Simulation summary

Formula	Space group	System	Functional	Remark	Wind effective valence times resistivity, K, with the current parallel to the atomic jump (negative sign for a wind force along the electron flow) [micro-ohm cm]
HfAl	Cmcm	jump of one host Hf atom into a neighboring Hf vacancy, 4.12 Å jump with fractional vector 0, -0.33, 0.5	RPBE + a wind-force scattering model	the same calculation in r2SCAN missed its lab check; its sign is often wrong in transition metals	-231